Al (Fm-3m), Mo-O pair (Mo on Al's site and interstitial O), 108-site supercell by r2SCAN meta-GGA (remark: not checked against measurements; may not be converged with the k-mesh) => binding energy of the lowest-energy configuration found (positive = attractive) 0.051 eV
wurtzite ZnO (P63mc), Li on Zn's site next to N on O's site, charge -1, C3v symmetry, atom: the defect's N, with 3 Zn and 1 Li as neighbours by r2SCAN meta-GGA => on-site IFC along the stiffest principal axis (rest of the lattice fixed) 17.8 eV/Å², on-site force constant along the intermediate principal axis (all other atoms fixed) 17.7 eV/Å², on-site force constant along the softest direction (all other atoms fixed) 6.03 eV/Å²
single H atom inserted into amorphous Ru50Ta50, in one simulation cell, at the highest saddle point of the most favorable long-range diffusion path, 1.79, 1.81 and 1.82 Å from neighboring Ta atoms, excluding zero-point energy by PBEsol on rescaled r²SCAN geometries (remark: the same calculation in r2SCAN missed its lab check on diffusion barriers; for H in metallic glasses such barriers are mostly above the measured ones; a learned potential made the glass) => activation energy Q_p for permeation from gaseous H2 on a per-atom basis 0.11 eV, diffusion activation energy E_D 0.47 eV
W (Im-3m, No. 229), r2SCAN-relaxed structure by LAK => ρλ at constant λ 10.2 ×10⁻¹⁶ Ω m²
gaseous P(OEt)2, name: diethoxophosphorus by ωB97M-V without VV10//ωB97X-D3(BJ) => dipole moment 2.27 D
bare Ru(0001) slab, reaction MoO2Cl2 → MoO2Cl2* (between the inhibitors) at a full inhibitor layer of (dimethylamino)trimethylsilane (bound by SiMe3(NMe2) → SiC5H14N* + ½ H2; 1.9 per nm²), supercell area of 1.57 nm² by optB88-vdW//r²SCAN+rVV10 (remark: not checked against measurements; a lower path may exist; the inhibitors move aside, over an unknown barrier; the top may be a constrained point on the way into the layer) => transition-state level, with the zero of energy at the separated reactants -0.69 eV, transition-state energy relative to the adsorbed state 0.29 eV
one H2S molecule on a freestanding h-BN monolayer with one hydrogen-passivated nanopore (a six-atom hexagon removed, 6 rim atoms, one H per rim atom) by HSE06-D3(BJ) on r²SCAN+rVV10 geometries (remark: r2SCAN+rVV10 missed its lab check on the few such cases measured) => E_ads (physisorption, negative = bound) -0.214 eV
sapphire (Al2O3), Ir_{i} defect, total magnetic moment 0 μB for q = +3 and 1 μB for q = +2, metastable configuration at q = +2 by r2SCAN meta-GGA (remark: the same atoms are lower as another defect; this method missed its lab check) => (3+/2+) thermodynamic transition level above the valence band edge 3.80 eV, (3+/2+) thermodynamic transition level below the conduction band edge 3.35 eV
hexagonal GaN, Ni_{Ga} defect, charge -1, spin 1, about C1 symmetry, nucleus: N with 3 Ga at 1.91 Å and 1 Ni at 2.02 Å, 2.02 Å from the atom with the most spin by HSE06 hybrid DFT => smallest-magnitude principal value of the ¹⁴N hyperfine tensor 7.41 MHz, principal component of A(¹⁴N) with the second-largest magnitude 7.80 MHz, ¹⁴N HFC tensor principal value of greatest magnitude 12.9 MHz, part of the ¹⁴N hyperfine constant a_iso due to core-electron spin polarization -1.35 MHz
4H-SiC (space group P6₃mc) in which In replaces 2.08% of the Si atoms (1.0×10²¹ cm⁻³), periodic supercell, dopant charge state q = 0, h site next to 4 C, undoped r2SCAN cell parameters, site point group 3m, SOC not included by r2SCAN meta-GGA (remark: the same calculation in HSE06 missed its lab check; another form is close in energy, and other methods may prefer it) => calculated energy gap change due to doping, between the band edges of host character -0.037 eV
La2O3 with an amorphous structure, one H2O molecule, at the minimum-energy site of one simulation cell, centre 2.51 Å from the closest atom of the guest-free glass, closest contact H···O = 1.54 Å by PBE0-D3(BJ) on r²SCAN+rVV10 geometries (remark: not checked against measurements; a learned potential made the glass; for the intact gas, which may also react with the glass) => ΔE_sol (free gas → dissolved state, negative if exothermic) -0.98 eV
diamond cubic Si (Fd-3m), Mg on Si's site, net spin 3 μB at charge +1 and 2 μB at charge 0 by DD-r²SCAN + one-dimensional multiphonon theory with HSE06 coupling (remark: the spin is unsure; from an extrapolated curve; such values missed their lab check badly, and real capture can be far faster) => direct non-radiative multiphonon capture cross-section for holes at 300 K, defect initially in charge state 0 2.5e-14 cm²
third activated complex formed as the OH⁻ ion breaks the Si–N bond of Si(OH)3-NHSiH3 (a cluster mimicking silicon nitride) in aqueous solution, 3 further explicit waters, etchant at 1 mol/L, associative path; at this point: Si-N breaks by ωB97M-V/SMD//B3LYP-D4 => bond order (Wiberg) of the Si–N linkage to the departing fragment 0.25, IAO charge on the central Si atom 1.87 e, IAO charge q(N) of the leaving atom -0.97 e
layered hexagonal Al0.75Sc0.25N doped with 4.17 cat% La, held flat, unstressed, disorder represented by a single Al34Sc12La2N48 quasirandom cell by r²SCAN+rVV10 (remark: not checked against measurements) => ΔE vs. wurtzite (B4) 174.4 meV per formula unit
gas-phase dissociation InMe2(SiCl3) → InMe2 + SiCl3 by ωB97M-V//ωB97X-D3(BJ) (remark: not checked against measurements) => dissociation energy at 0 K 2.87 eV
the reaction AlF2* → AlF* + F* on Rh(211) by harmonic transition-state theory on optB88-vdW//rev-vdW-DF2 (remark: the same calculation in rev-vdW-DF2 missed its lab check on barriers) => log₁₀ of the forward rate constant k_f (s⁻¹) at 200 °C 4.2, log₁₀ of the forward rate constant k_f (s⁻¹) at 300 °C 5.7, log₁₀ of the forward rate constant k_f (s⁻¹) at 400 °C 6.7, log10 k_b (s⁻¹ per site, unit coverages) at 300 °C 9.1
MgAg2In (Fm-3m), averaged over orientations, single crystal with fully diffuse surfaces by r²SCAN + spin-orbit coupling + a Boltzmann size-effect model (remark: not checked against measurements; its bulk resistivity comes from a calculation that missed its lab check; the lattice has imaginary phonons at 295 K in one or more functionals) => ρ_film (5 nm, 295 K) 17.3 uOhm cm, ρ_film (10 nm, 295 K) 12.1 uOhm cm, ρ_film (20 nm, 295 K) 9.27 uOhm cm, ρ_film (50 nm, 295 K) 7.41 uOhm cm
amorphous InGaZnO4 quenched at 3 K/ps, O atom (bonded to 3 In and 1 Zn; 2.91 Å from the defect) at interstitial H (charge -1; as H on metal; nearest metals In at 1.9 Å, Zn at 1.9 Å, Zn at 2.5 Å, In at 3.2 Å and In at 3.3 Å) by r2SCAN meta-GGA (remark: such values missed their lab check; a learned potential made the glass; usually not the lowest form at this charge; includes a lasting rearrangement of the glass; the sign means little, as η is near 1) => ¹⁷O NMR quadrupolar coupling parameter C_Q 2.35 MHz, electric field gradient asymmetry parameter 0.99
isolated neutral O–Cl diatomic system, lowest-energy state found, separate α and β spatial orbitals by scalar-relativistic r²SCAN => mean-square total spin ⟨S²⟩ at a distance of 0.35 Å 0.75, mean-square total spin ⟨S²⟩ at a distance of 0.4 Å 0.75, mean-square total spin ⟨S²⟩ at a distance of 0.45 Å 0.75, mean-square total spin ⟨S²⟩ at a distance of 0.5 Å 0.75, mean-square total spin ⟨S²⟩ at a distance of 0.6 Å 0.76, mean-square total spin ⟨S²⟩ at a distance of 0.7 Å 0.76
O diffusion along the Σ13 (431)[-111] symmetric tilt grain boundary in bcc Mo by DFT (PBEsol) (remark: the same calculation in r2SCAN missed its lab check; the saddle lies below the minimum in this method, so it's no true barrier) => minimum activation energy over directions, referenced to bulk diffusion 0.88 eV, Q_gb − Q_v + E_seg (minimum over directions, E_seg < 0 for segregation) -1.41 eV
surface reaction SiClF_ads → SiCl_ads + F_ads on NiSi(010) terminated by both Ni and Si atoms (axis convention b < a < c) by RPBE//rev-vdW-DF2 => E_a from the adsorbed reactant 0.33 eV
free-standing (-101) slab of monoclinic (P21/c) HfO2 with 8 cation layers, 35 Å² surface cell, 1 HCl added to each of the top and bottom faces by r²SCAN on r²SCAN+rVV10 geometries (remark: not checked against measurements; sensitive to the arrangement of H) => magnitude of the vacuum-level step across the film 0.01 eV
the gas-phase ligand exchange TaBr5 + AlCl3 → TaBr4Cl + AlBrCl2 by ωB97X-D3(BJ) => r(Ta–Cl) for the bond formed in the first product 2.31 angstrom, MBO(Ta–Cl) for the new bond in the first product 1.17, Ta Hirshfeld charge (first product) 0.50 e, length of the newly formed Al–Br bond in the second product 2.22 angstrom, BO_Mayer(Al–Br) of the new bond in product 2 1.27, Hirshfeld charge of the aluminum atom in the second product 0.51 e
polar orthorhombic (Pca21) Hf0.5Zr0.5O2 with Co on 9.38% of the cation sites and compensating vacancies on 4.69% of the O sites, stress-free, one quasi-random Zr15Hf14Co3O61 cell by r²SCAN+rVV10 => mean Born charge of cobalt 2.31 e, mean Born charge of hafnium 5.17 e, mean Born charge of zirconium 5.31 e, mean Born charge of oxygen -2.60 e
cleavage of fluorine from surface-bound TiF2, with TiF and F both staying adsorbed, on Al3Ti(110) terminated by aluminum by rev-vdW-DF2 => r(Ti···F) of the scissile bond in the transition structure 3.34 angstrom, abs(ν_imag) at the TS, rigid slab 73 cm^-1, net QTAIM charge on the adsorbate in the transition state -0.39 e, zero-point energy correction to the forward activation energy -0.02 eV
gas-phase reaction [ZrCl4]2 → 2 ZrCl4 by ωB97M-V//PBE0-D3(BJ) (remark: not checked against measurements) => ΔH_298K of dissociation 42.4 kJ mol⁻¹, ΔG (298 K, 1 bar) -3 kJ mol⁻¹, ΔG (500 K, 1 bar) -36 kJ mol⁻¹, ΔG (700 K, 1 bar) -69 kJ mol⁻¹
H/Cu(111) adlayer system with atomic H, A = 0.9 nm² by rev-vdW-DF2 (remark: at best metastable in rev-vdW-DF2) => WF at 20.0 per nm² 4.74 eV, layer-averaged Bader charge of the adsorbates at a surface density of 20.0 nm⁻² -0.21 e, WF at 22.2 per nm² 4.46 eV, layer-averaged Bader charge of the adsorbates at a surface density of 22.2 nm⁻² -0.19 e
a-In-Zn-O (cation ratio In:Zn = 5:1), In atom (bonded to 6 O; 3.18 Å from the defect) at interstitial H (charge -1; as a hydroxyl; nearest metals Zn at 2.1 Å, In at 2.5 Å, In at 2.5 Å, In at 2.6 Å and In at 3.2 Å) by LAK on r²SCAN geometries (remark: such values missed their lab check, which had only other elements; a learned potential made the glass; it may ionize in a larger cell; metals trap two of the electrons, and in HSE06 such forms are almost never as stable as charge +1) => ¹¹⁵In quadrupolar coupling constant C_Q -130 MHz
α-cristobalite SiO2(101) with 4.9 Si-H per nm², etch step (*O)3SiH + HCl(g) → (*O)3SiCl + H2(g) (HCl replacing H), 1.63 nm² cell by HSE06-D3(BJ)//r²SCAN+rVV10 with a CCSD(T) cluster correction (remark: r2SCAN+rVV10 missed its lab check on barriers) => ΔE‡ relative to the adsorbed reactants 2.03 eV, transition-state energy minus the sum of the isolated reactant energies 1.81 eV, E_a,rev (from adsorbed products) 2.78 eV, overall barrier height (greatest energy of any state above any preceding one, desorption steps included) 2.03 eV
H-covered 4H-SiC(000-1), reaction Al(CH3)3(g) + H* → Al(CH3)2* + CH4(g) (exchange with a surface group; the two bonds swap partners) at a surface C atom, 0.98 nm² cell by transition-state theory on HSE06-D3(BJ)//r²SCAN+rVV10 (remark: not checked against measurements) => log10 of the barrier-crossing rate in s⁻¹ per vacant site from the gas phase at 1100 °C and 1 Torr -3.4, log10 of the barrier-crossing rate in s⁻¹ per vacant site from the gas phase at 1350 °C and 1 Torr -2.8, log10 of the barrier-crossing rate in s⁻¹ per vacant site from the gas phase at 1600 °C and 1 Torr -2.4, log10(k/s⁻¹) from the adsorbed state at 1100 °C 5.9, log10(k/s⁻¹) from the adsorbed state at 1350 °C 6.6, log10(k/s⁻¹) from the adsorbed state at 1600 °C 7.2
tetragonal MgF2, Si_{Mg} defect by r²SCAN with HSE06 band edges (remark: an unsure finite-size correction; the host's gap may be too narrow) => (2+/0) thermodynamic transition level above the valence band edge 6.53 eV, (2+/0) thermodynamic transition level below the conduction band edge 2.93 eV
gaseous BCl2(NEtMe), name: dichloro(ethylmethylamino)borane by B2GP-PLYP-D3(BJ)//ωB97X-D3(BJ) (remark: not checked against measurements) => IP_ad 8.99 eV